Task: estimate the HSE06 result for an O substitutional (O(C)) in C [Fd-3m] (q = -1, 1 unpaired spin) (remark: rough, as its spin state depends on the k-points).
Answer: on-site spring constant k_min of oxygen in the most compliant direction 11.9 eV/Å², intermediate principal value of the onsite force-constant tensor Φii of the oxygen atom 30.0 eV/Å² and maximum principal value of the onsite force-constant tensor Φii of the oxygen atom 53.3 eV/Å²

Task: estimate the HSE06 result for the O interstitial (O(i)) in GaP (neutral charge state) (remark: rough, as an atom is too loosely held to be harmonic).
Answer: on-site spring constant k_min of oxygen in the most compliant direction 1.0 eV/Å², intermediate principal value of the onsite force-constant tensor Φii of the oxygen atom 4.5 eV/Å² and maximum principal value of the onsite force-constant tensor Φii of the oxygen atom 51.9 eV/Å²

Task: estimate the r²SCAN result for a substitutional O impurity at the N site (O(N)) in beta-Si3N4 [P63/m] (N 2c site on the threefold axis, -1 charge state).
Answer: on-site spring constant k_min of oxygen in the most compliant direction 7.4 eV/Å², intermediate principal value of the onsite force-constant tensor Φii of the oxygen atom 16.2 eV/Å² and maximum principal value of the onsite force-constant tensor Φii of the oxygen atom 48.1 eV/Å²

Task: estimate the PBEsol result for a substitutional O impurity at the P site (O(P)) in B3 AlP (relaxed off-site O configuration, -1 charge state).
Answer: on-site spring constant k_min of oxygen in the most compliant direction 3.5 eV/Å², intermediate principal value of the onsite force-constant tensor Φii of the oxygen atom 8.4 eV/Å² and maximum principal value of the onsite force-constant tensor Φii of the oxygen atom 17.4 eV/Å²

Q: What does PBEsol give for O on Si's site in diamond cubic Si [Fd-3m] (neutral, O relaxed off the site, like an interstitial beside a vacancy) (remark: from a small supercell, whose images affect the defect strongly)?
A: The on-site spring constant k_min of oxygen in the most compliant direction is 2.1 eV/Å², the intermediate principal value of the onsite force-constant tensor Φii of the oxygen atom is 4.2 eV/Å² and the maximum principal value of the onsite force-constant tensor Φii of the oxygen atom is 31.9 eV/Å².

Q: What does PBEsol give for interstitial O in zinc-blende InP [F-43m] (neutral) (remark: rough, as an atom is too loosely held to be harmonic)?
A: The on-site spring constant k_min of oxygen in the most compliant direction is 0.8 eV/Å², the intermediate principal value of the onsite force-constant tensor Φii of the oxygen atom is 4.1 eV/Å² and the maximum principal value of the onsite force-constant tensor Φii of the oxygen atom is 40.1 eV/Å².

Task: estimate the HSE06 result for O on P's site in zinc-blende BP [F-43m] (charge -1, O relaxed off the site) (remark: from a small supercell, whose images affect the defect strongly).
Answer: on-site spring constant k_min of oxygen in the most compliant direction 4.2 eV/Å², intermediate principal value of the onsite force-constant tensor Φii of the oxygen atom 9.5 eV/Å² and maximum principal value of the onsite force-constant tensor Φii of the oxygen atom 33.6 eV/Å²

Task: estimate the HSE06 result for the O interstitial (O(i)) in GaN (neutral charge state).
Answer: on-site spring constant k_min of oxygen in the most compliant direction 2.3 eV/Å², intermediate principal value of the onsite force-constant tensor Φii of the oxygen atom 18.2 eV/Å² and maximum principal value of the onsite force-constant tensor Φii of the oxygen atom 44.4 eV/Å²